DFT results

Formula & Space group & Case & Method & Remark & Result \\
\hline
Ta-adsorbed fcc Rh(100), 1 Ta atom per simulation cell & - & cell cross-section parallel to the surface: 116 Å² & r2SCAN & not checked against measurements & k∥-conserving fraction of electron reflection 0.70; probability of electron reflection into another band 0.32 \\
SiO2 (amorphous, Si:OH = 6:1, model formula Si36O75H6) & - & one triplet O2 molecule, single-cell bottleneck, ring: 11 Si + 11 O, centre to nearest atom of unperturbed glass: 1.69 Å, shortest contact: O–O 2.45 Å & r²SCAN+rVV10 & not checked against measurements; the glass is a bond-switching model; the search can miss sites where the gas takes an electron or reacts & permeation activation energy E_P (maximum along the most favorable pathway through the glass, measured from the free gas) 0.78 eV; bottleneck energy of the easiest diffusion path through the glass, relative to the most stable site 1.09 eV; zero-point energy correction to the permeation barrier 0.05 eV \\
Ru-substituted (Al site) asymmetric 52.2° Σ75 (3 -4 0)/(2 -11 10) boundary in RuAl (CsCl type) & - & lowest-energy configuration found, 1.5 antisites/nm² & LAK + Landauer transport & the same calculation in r2SCAN missed its lab check on pure metals' clean boundaries; includes any change in the boundary's own structure; without spin, though a magnetic state lies lower & change in specific resistance relative to the clean grain boundary 0.032 fΩ m² \\
non-crystalline InGaZnO4 formed by cooling at 3 kelvin per picosecond & - & H atom (neighbours Zn at 1.78 Å (which has 3 O), In at 1.93 Å (5 O), Zn at 2.16 Å (4 O); nearest O at 2.55 and 2.56 Å) at an O vacancy holding one H (charge -1; as H on metal; the missing O was bonded to 2 In, 1 Ga and 1 Zn; nearest metals Zn at 1.7 Å, Ga at 1.7 Å, In at 2.0 Å, In at 2.3 Å and Zn at 3.2 Å) & LAK on r²SCAN geometries & such values missed their lab check, which had only other elements; a learned potential made the glass; it may ionize in a larger cell; metals trap two of the electrons, and in HSE06 such forms are almost never as stable as charge +1 & nuclear quadrupole coupling constant C_Q of ²H 0.054 MHz; electric-field-gradient (EFG) asymmetry η 0.24 \\
single gas-phase pair of neutral Na and Cu atoms & - & lowest-energy state found, with respect to the isolated atoms & scalar-relativistic PBE0 & not checked against measurements & pair potential V(r) at r = 0.45 Å 853.6 eV; pair potential V(r) at r = 0.5 Å 625.1 eV; pair potential V(r) at r = 0.6 Å 356.9 eV; pair potential V(r) at r = 0.7 Å 216.7 eV; pair potential V(r) at r = 0.8 Å 134.3 eV; pair potential V(r) at r = 0.9 Å 81.53 eV \\
O atom elimination from HfO(OH) upon gas-phase electron capture to leave the Hf(OH)⁻ anion & - & - & ωB97M-V//ωB97X-D3(BJ) & not checked against measurements; an electronic state is unsure & thermochemical threshold at 0 K 7.32 eV \\
N2H4 adsorbate on a bare m-HfO2(-111) slab & - & molecular adsorption, coverage 0.76 nm⁻² & r²SCAN+rVV10 & - & Bader charge on the adsorbate (net, positive for electron loss) 0.09 e; vacuum energy level shift on adsorption -0.97 eV \\
bare NiSi(010), in the setting Pnma, whose b is the shortest axis & - & C atom (in C2H6Al; bonded to 2 H and Al, and to Si of the surface) of reacted AlMe3 (split into C2H6Al (on Ni and Si) and CH3 (on Si)), coverage 0.89 per nm² & PBEsol ΔSCF on r²SCAN+rVV10 geometries & its lab check passed, but had no case like this; the thin slab distorts; the surface is metastable, as it has a lower form; other products may be lower & Fermi-referenced C 1s XPS binding energy calibrated to a single measured peak 282.58 eV \\
gas-phase reaction In(CF3)3 → In(CF3)2 + CF3 & - & - & a collision-limit estimate on ωB97M(2)//PBE0-D3(BJ) & not checked against measurements & upper limit of log10 k∞ (k∞ in s⁻¹) at 200 °C -8.1; upper limit of log10 k∞ (k∞ in s⁻¹) at 300 °C -3.4; upper limit of log10 k∞ (k∞ in s⁻¹) at 400 °C -0.1 \\
wurtzite GaN alloyed with Gd at 16.7% of the cation sites & - & stress-free, Ga40Gd8N48 SQS supercell, one configuration, monodomain & r²SCAN+rVV10 & this method missed its lab check & piezo coefficient d33 6.6 pm/V; piezo coefficient d31 -3.2 pm/V; piezo coefficient d15 -4.9 pm/V; effective thin-film piezoelectric constant d33,f, clamped in plane, along c 4.17 pm/V \\
tetragonal (P42/nmc) ZrO2 with Ba on 3.12% of the cation sites and compensating vacancies on 1.56% of the O sites & - & clamped to the polar phase's (111) plane at -2% biaxial strain, in its own lowest orientation, one quasi-random Zr31BaO63 cell & r²SCAN+rVV10 & the tetragonal cell is distorted, and is tetragonal only on average & mean atomic charge of Ba from Bader analysis 1.53 e; mean atomic charge of Zr from Bader analysis 2.69 e; mean atomic charge of O from Bader analysis -1.35 e \\
β-silicon nitride & - & hydrogen interstitial paired with a silicon-on-nitrogen antisite, lowest-energy configuration for each charge state & r2SCAN & the pair may not be bound; not checked against measurements & lowest eigenvalue of the elastic dipole tensor in charge state +2, with the Fermi level at the VBM (positive for lattice expansion) 7.3 eV; intermediate principal value of the elastic dipole tensor (positive = expansive) for charge state +2, Fermi level at the VBM 38.7 eV; maximum eigenvalue of the elastic dipole tensor P_ij for q = +2 and E_F = E_VBM (positive = expansive) 38.7 eV \\
gaseous MnMe & - & name: methylmanganese & ωB97X-D3(BJ) & a ground state's spin is unsure & zero-point energy 0.914 eV; lowest normal-mode frequency (harmonic) 435 cm^-1; ω_max (harmonic) 3098 cm^-1 \\
bare α-Al2O3(1-102) & - & surface O atom (bonded to 4 Al; 0.9 Å below the surface's top heavy atom; one of 10 alike) & r²SCAN on r²SCAN+rVV10 geometries & - & net Bader charge of the oxygen atom in the ground state -1.68 e; q_Bader(O) with the core hole (hole charge included) -0.97 e \\
bare Ru(0001) slab & - & reaction HfCl4 → HfCl3* + Cl* at a full inhibitor layer of 1,2,4-triazole (bound by triazole → C2H3N3*; 3.8 per nm²), 10 Pa gas pressure, 1.57 nm² cell & transition-state theory on optB88-vdW//r²SCAN+rVV10 & not checked against measurements; an unconfirmed saddle; the inhibitors move aside, over an unknown barrier; with estimated vibrations & Arrhenius activation energy for reaction from the adsorbed state (250 °C) 0.83 eV; common logarithm of the forward reaction rate coefficient (per second, from the adsorbed state) at 250 °C 5.1; log10 of the rate constant of the reverse reaction in s⁻¹ at 250 °C 7.7; log10(r_fwd / s⁻¹) per site at 250 °C, reverse reaction neglected 4.1 \\
CdCl2-type nickel chloride & - & - & r²SCAN+rVV10//rev-vdW-DF2 & not checked against measurements; open d shells are described poorly without a U & enthalpy of formation at 298 K from solid Ni and Cl2 gas at 1 bar (harmonic approximation) -1.140 eV/atom \\
aqueous conversion of [Hf(C4H3O6)(OH)(H2O)3] (capped octahedral, singlet, ligand bound by 1 alcohol O and 2 carboxyl O, protonated at alcohol O) to [Hf(C4H4O6)(OH)2(H2O)2] (pentagonal bipyramidal, singlet, ligand bound by 1 alcohol OH and 2 carboxyl O, protonated at alcohol O and coordinated alcohol O) & - & balanced by liquid water; ligand, in any protonation state: L-tartrate & ωB97M-V/SMD//B3LYP-D4 with no outer waters & not checked against measurements & standard Gibbs free energy change at 25 °C 4.5 kJ mol⁻¹ \\
Ca-Ni-Sn compound Ca7Ni4Sn13 & P4/m, tetragonal & relaxed using the r2SCAN functional & r²SCAN + spin-orbit coupling + Boltzmann transport with a constant relaxation time & the same calculation in r2SCAN missed its lab check on Hall coefficients for a constant mean free path; so anisotropic that a polycrystal's value can lie far from the mean & weak-field ordinary Hall coefficient at 295 K with the magnetic field along the a axis 4.35 ×10⁻¹⁰ m³/C; 295 K low-field ordinary Hall coefficient (B along c, electrons negative, holes positive) 25.3 ×10⁻¹⁰ m³/C; ordinary R_H at 295 K (low-field limit, directional average, negative if electron-like) 11.3 ×10⁻¹⁰ m³/C \\
asymmetric 54.0° grain boundary (-2 -11 8)/(-4 -1 2) (Σ63) in bcc Mo & - & - & r²SCAN + Landauer transport & this method missed its lab check & resistance-area product 0.828 fΩ m²; average reflection probability R for electrons incident from the (-2 -11 8) grain 49.3 %; average reflection probability R for electrons incident from the (-4 -1 2) grain 50.2 %; Landauer G/A 0.6016 ×10¹⁵ S/m² \\
wet-etch step in which aqueous H2O2 breaks the Y-O bond of the Y2O3 cluster model Y(OH)2(H2O)-OY(OH)2(H2O) while keeping its own O-O bond & - & 3 additional explicit H₂O, etchant at 1 mol L⁻¹, path starting with binding of the new group at the metal center & ωB97M-V/SMD//B3LYP-D4 & this method missed its lab check; the change with temperature is unreliable; the metal has fewer neighbors than in many solids, so may react far more easily than its film; the metal may hold too few waters; ωB97M-V's barriers on metals are below measured ones; forms with a further bridge, which can be much lower, were left out & largest free energy barrier at 80 °C measured from the reactants or any preceding minimum 53.3 kJ mol⁻¹; log10 of the pseudo-first-order Eyring rate constant per bond in s⁻¹ at 80 °C and 1 mol/L etchant 5.0 \\
AlHCl2* dissociation to AlHCl* + Cl* on the IrAl(110) surface exposing both Al and Ir & - & - & harmonic transition-state theory on r²SCAN+rVV10//rev-vdW-DF2 & the same calculation in rev-vdW-DF2 missed its lab check on barriers; a bond is so stretched that an adsorbate may be little more than its pieces & base-10 logarithm of the forward reaction rate constant in s⁻¹ at 200 °C 9.6; base-10 logarithm of the forward reaction rate constant in s⁻¹ at 300 °C 10.1; base-10 logarithm of the forward reaction rate constant in s⁻¹ at 400 °C 10.5; log₁₀(k_−1/s⁻¹), reverse step, per site with θ = 1 for each reacting adsorbate, T = 300 °C 11.4 \\
free-standing (001) slab of polar orthorhombic (Pca21) Hf0.5Zr0.5O2 with 6 cation layers & - & polarization along the c axis, alternating Hf/Zr layers, per 26 Å² surface cell: 3 adsorbed H2O per side, 1 H⁺ moved from the positive to the negative side & LDA on r²SCAN+rVV10 geometries & not checked against measurements; rough, as the bare film leaves this phase & ΔE per cell for H2O uptake by the bare film (ΔE < 0 is favorable) -10.007 eV \\
gas-phase dissociative electron attachment e⁻ + NiCpF → NiCp + F⁻ & - & - & PBE0-D3(BJ)//ωB97X-D3(BJ) & not checked against measurements & thermochemical threshold at 0 K 1.94 eV \\
4-atom Pt cluster on the Ag(111) surface & - & most stable structure that is 3D or stands on the surface & r²SCAN+rVV10 & - & closest Pt···Pt contact within the cluster 2.53 Å; d_min to surface Ag 2.68 Å; total Bader charge of the cluster -0.64 e; sum of the Hirshfeld spin moments of the cluster atoms 2.2 Bohr magnetons; adhesion energy of the cluster to the support, without cluster relaxation energy (positive = attractive) 7.17 eV \\